Computed values

formula; system; functional; remark; activation barrier from the separately adsorbed reactants [eV]
*MoH2 + *H → *MoH + *H2 on Mo(321); -; RPBE//rev-vdW-DF2; only an estimate, as no saddle converged; 1.17
reaction Rh(CH2CHCHCH2)(Cp)* + O* → Rh(Cp)* + CH2CHCHCH2O* on Rh(111); -; r2SCAN+rVV10//rev-vdW-DF2; "the same calculation in rev-vdW-DF2 missed its lab check; DFT didn't follow the whole path; the slab's lower magnetic state isn't used"; 2.27
the reaction Me-amd* + H2O* → HMe-amd* + OH* on Ru(0001); HMe-amd: N,N'-dimethylacetamidine, Me-amd: N,N'-dimethylacetamidinate; RPBE//rev-vdW-DF2; -; 0.47
the reaction cyclo[C(CH)CHCHCHCH]* + O* → cyclo[C(C)CHCHCHCH]* + OH* on Ir(111); -; RPBE//rev-vdW-DF2; -; 1.38